First-principles data

Cd(OH)F in P2₁2₁2₁, no. 19 by r²SCAN -> magnetic moment per atom 0.00 μB per atom